DFT results

We ran PBE0-D3(BJ)//ωB97X-D3(BJ) on the gas-phase dissociative ionization e⁻ + TaEtCl2 → TaEtCl + Cl⁺ + 2 e⁻ (remark: not checked against measurements; a ground state's spin is unsure) and found that its E_th (thermochemical, 0 K) is 17.81 eV.
When missing O atom with F added, near the boundary of amorphous HfO₂ on amorphous InGa₃Zn₂O₈ (z = 2.5 Å into amorphous InGa₃Zn₂O₈, with z = 0 at interface 1) is calculated with HSE06 hybrid DFT (remark: one site in one model; includes a wider rearrangement of the stack; a lower structure may be missing; not checked against measurements), the E_B, positive when bound, relative to interstitial F 5.4 Å deep in amorphous InGa₃Zn₂O₈, E_F = E_VBM of amorphous InGa₃Zn₂O₈ is -1.70 eV and the E_b(F) referenced to F interstitial 5.4 Å inside a-InGa₃Zn₂O₈, bound > 0, E_F = midgap of a-InGa₃Zn₂O₈ is 1.16 eV.
We ran B2GP-PLYP-D3(BJ)//ωB97X-D3(BJ) on the gas-phase dissociative ionization e⁻ + MnBr(CO)5 → MnBr(CO)4 + CO⁺ + 2 e⁻ (remark: not checked against measurements) and found that its E_th (thermochemical, 0 K) is 15.42 eV.
When a surface O atom (bonded to H and Si, and to Ga of the adsorbate; donating an H bond to O; level with the adsorbate-free surface's top heavy atom) beside the adsorbed product of the step O-GaMe2* + O3 → O-GaMe(CH2-OOOH)* (earlier: GaMe3 binds at O-H and loses Me as CH4) on silanol-terminated SiO₂ (α-cristobalite, (101) face) with 4.9 single ≡Si–OH sites per nm² (at a coverage of 0.61/nm²) is calculated with r2SCAN ΔSCF on r2SCAN+rVV10 geometries (remark: its lab check passed, but had no case like this; the product may have lower forms), the O 1s core ionization energy (relative to the vacuum level of the surface with no adsorbate, calibrated using one experimental peak) is 539.28 eV, the O 1s relative binding energy (substrate line set to zero) is 1.30 eV, the initial-state contribution to the O 1s core-level shift relative to the substrate peak is 1.16 eV and the ΔBE_final(O 1s) vs. substrate peak is 0.14 eV.
When hexagonal Zr₅CSb₃ (P6₃/mcm) (structure optimized with r2SCAN) is calculated with r2SCAN meta-GGA, the ballistic conductance per unit area across the (0001) plane is 0.370 ×10¹⁵ S/m², the ballistic conductance per unit area across the (101̄0) plane is 0.237 ×10¹⁵ S/m², the ballistic conductance per unit area across the (112̄0) plane is 0.241 ×10¹⁵ S/m² and the ballistic conductance per unit area across the (101̄1) plane is 0.331 ×10¹⁵ S/m².
When an O atom (neighbours Ga at 1.84 Å (which has 3 O), Zn at 1.92 Å (4 O), Zn at 1.95 Å (4 O); 3.33 Å from the defect) at an O vacancy holding one H (charge 0; as H on metal; the missing O was bonded to 2 Ga and 1 Zn; nearest metals Ga at 1.6 Å, Ga at 2.0 Å, Zn at 2.2 Å, Ga at 3.3 Å and Ga at 3.5 Å) in gallium zinc oxide (amorphous, 1 Ga per 1 Zn) is calculated with LAK on r2SCAN geometries (remark: not checked against measurements; a learned potential made the glass; it may ionize in a larger cell; this form is never the stable one in HSE06), the ¹⁷O Fermi contact term is -66.8 MHz, the oxygen-17 principal hyperfine parameter A of smallest magnitude is -57.1 MHz, the principal value of A(¹⁷O) with the second-largest magnitude is -57.5 MHz and the ¹⁷O HFC tensor principal value of greatest magnitude is -85.8 MHz.
When AlEt3 adsorbed on bare W(110) (undissociated, 0.88 molecules/nm²) is calculated with rev-vdW-DF2 (remark: the same calculation in r2SCAN+rVV10 missed its lab check; counts from the monomer, though the vapour can be largely dimers; at best metastable, as a reacted form is lower in r2SCAN+rVV10), the adsorption energy, negative when adsorption is favourable is -2.30 eV.
When the gas-phase dissociation ZnEt(OtBu)⁺ → Zn(OtBu)⁺ + C2H5 is calculated with ωB97M-V//ωB97X-D3(BJ) (remark: not checked against measurements), the dissociation energy D_0 is 2.36 eV.
We ran r2SCAN+rVV10 on one Li atom on free-standing pristine graphene, at 4% biaxial tension (at the highest point of the minimum-energy path through the sheet) and found that its vertical distance from the sheet midplane is 0.00 angstrom, its Bader charge of Li is 0.80 e, its closest Li–C distance is 1.61 angstrom and its energy cost of deforming the sheet is 1.70 eV.
We ran transition-state theory on PBEsol with r2SCAN+rVV10's prefactor on a single Ir adatom at a B step (with a triangular microfacet), with In in every second site of its edge, of Ir(111) (remark: the same calculation in r2SCAN+rVV10 missed its lab check on barriers; the adatom is metastable, as it's lower once it enters or rearranges the surface; the added element's arrangement is assumed) and found that its step-edge diffusion hop rate per path along the lower side of the step at 25 °C is 0.036 s⁻¹, its step-edge diffusion hop rate per path along the lower side of the step at 100 °C is 21 s⁻¹, its step-edge diffusion hop rate per path along the lower side of the step at 250 °C is 31000 s⁻¹ and its step-edge diffusion hop rate per path along the lower side of the step at 400 °C is 1.7e+06 s⁻¹.
When an O atom (in ClMoO2; bonded to Mo, and to In of the surface; one of 2 alike) of reacted MoO2Cl2 (split into ClMoO2 (on In and O) and Cl (on In)) on bare (111) slab of bixbyite-phase In₂O₃ (at a coverage of 0.56/nm²) is calculated with HSE06 ΔSCF on r2SCAN+rVV10 geometries (remark: not checked against measurements; other products may be lower), the O 1s binding energy shift relative to O bonded to Mo in gas-phase MoO₂Cl₂ is -1.93 eV.
We ran r2SCAN meta-GGA on an O atom (bonded to 2 Ga and 2 Zn; 3.17 Å from the defect) at an O vacancy (charge 0; the missing O was bonded to 1 In, 1 Ga and 2 Zn; nearest metals Ga at 1.6 Å, Zn at 1.7 Å, In at 2.4 Å, Zn at 2.6 Å and Zn at 3.3 Å) in amorphous oxide with a metal composition of In:Ga:Zn = 1:1:4 (remark: not checked against measurements; a learned potential made the glass; with the core hole its sign may differ) and found that its initial-state ΔBE(O 1s) vs. the O mean in the defect-free film is 1.17 eV and its initial-state oxygen 1s core-electron binding energy minus that of the same atom without the defect is -0.13 eV.
We ran HSE06 (relaxed in HSE06) on amorphous Ga₂O₃ with one O atom replaced by Cl (at the position of a host O atom formerly bound to Ga (1.86 Å), Ga (1.86 Å) and Ga (1.91 Å)) (remark: a learned potential made the glass; not checked against measurements; one site in one model; the ion has left its site, so it's more like an interstitial near a neutral vacancy; includes a lasting rearrangement of the glass) and found that its trap depth E_c − E_t (+/-) is -0.02 eV.
We ran RPBE//rev-vdW-DF2 on layer of W adatoms on the Si-terminated (112) surface of tetragonal WSi₂ (slab area 1.24 × 10⁻¹⁴ cm² per cell) (remark: not checked against measurements; at best metastable in rev-vdW-DF2) and found that its average formation energy per adsorbate at a coverage of 18.5 nm⁻², relative to bulk W is 0.84 eV.
We ran r2SCAN meta-GGA on the Hᵢ defect in trigonal Ta₂C (P3̄m1) (H₂ partial pressure of 1 bar, provided no compound precipitates) (remark: not checked against measurements) and found that its log10 of the equilibrium concentration of dissolved H in atoms per host atom at 400 °C is -2.4 and its log10 of the equilibrium concentration of dissolved H in atoms per host atom at 800 °C is -2.8.
When Ge on Al's site in wurtzite AlN (P63mc) (charge 0, spin 1/2, about Cs symmetry, nucleus: Al with 4 N at 1.86 to 1.90 Å, 3.17 Å from the atom with the most spin, mean of 2 alike) is calculated with PBEsol on HSE06 geometries (remark: this charge is never the stable one), the aluminum-27 nuclear quadrupole coupling eQV_zz/h is 1.95 MHz and the N↑ − N↓ in the atom's Voronoi cell is 0.010 electrons.
We ran ωB97M-V without VV10//ωB97X-D3(BJ) on gaseous Ir(CO)(PMe3) (name: carbonyl(trimethylphosphine)iridium) (remark: not checked against measurements) and found that its isotropic static electronic polarizability is 19.1 Å^3.
When the gas-phase reaction SiCl3(NH2) → SiCl2(NH2) + Cl is calculated with a collision-limit estimate on ωB97M(2)//PBE0-D3(BJ) (remark: not checked against measurements), the upper limit of log10 k∞ (k∞ in s⁻¹) at 200 °C is -34.3, the upper limit of log10 k∞ (k∞ in s⁻¹) at 300 °C is -25.3 and the upper limit of log10 k∞ (k∞ in s⁻¹) at 400 °C is -19.0.
When Mg/Si co-substituted wurtzite GaN with cation-site fractions of 8.33% Mg and 8.33% Si (zero stress, one Ga₄₀Mg₄Si₄N₄₈ SQS supercell, coherent switching path through the planar layered-hexagonal structure) is calculated with r2SCAN+rVV10, the volume per cation at the transition state is 21.78 Å^3, the c/a ratio in the transition-state geometry is 1.390 and the calculated band gap E_g (at the transition state) is 2.0 eV.
When Zn/Hf co-substituted wurtzite AlN with cation-site fractions of 8.33% Zn and 8.33% Hf (stress-free, Al₄₀Zn₄Hf₄N₄₈ SQS supercell, one configuration, monodomain) is calculated with r2SCAN+rVV10 (remark: not checked against measurements), the elastic tensor component C11 is 363 GPa, the elastic tensor component C12 is 144 GPa, the elastic tensor component C13 is 117 GPa, the elastic tensor component C33 is 323 GPa and the elastic tensor component C44 is 107 GPa.
We ran r2SCAN-D4//ωB97X-D3(BJ) on the GeH₂(OH)⁺ + H + 2e⁻ channel in electron ionization of gaseous GeH₃(OH) (remark: not checked against measurements) and found that its E_th (thermochemical, 0 K) is 11.02 eV.
We ran HSE06 on r2SCAN+rVV10 geometries on (Mg, Hf) co-doped layered hexagonal Al₀.₆₇Sc₀.₃₃N with 8.33% Mg and 8.33% Hf on the cation sites, layers held flat (σ = 0, single SQS configuration, Al₂₄Sc₁₆Hf₄Mg₄N₄₈) (remark: this method missed its lab check) and found that its calculated band gap E_g (counting any defect levels) is 2.2 eV.
We ran PBEsol (partly with r2SCAN force constants) + T-matrix and Boltzmann transport on the O_P defect in c-BP (1E20 defects/cm3 of charge -1, O relaxes away from the ideal site, phonon scattering by carriers not included) (remark: the same calculation in r2SCAN missed its lab check on dopants that give free carriers; from a small supercell, whose images affect the defect strongly) and found that its lattice thermal conductivity (LTC) at T = 200 K is 231 W/mK, its lattice thermal conductivity (LTC) at T = 400 K is 112 W/mK and its lattice thermal conductivity (LTC) at T = 600 K is 81.3 W/mK.
We ran LAK on r2SCAN geometries on an O atom (bonded to 2 In and 2 Ga; 3.69 Å from the defect) at interstitial H (charge +1; as a hydroxyl; nearest metals Zn at 2.3 Å, Zn at 2.6 Å, Zn at 2.7 Å, In at 2.8 Å and In at 2.8 Å) in amorphous oxide with a metal composition of In:Ga:Zn = 4:2:3 (remark: such values missed their lab check; a learned potential made the glass) and found that its nuclear quadrupole coupling constant C_Q of ¹⁷O is 2.31 MHz.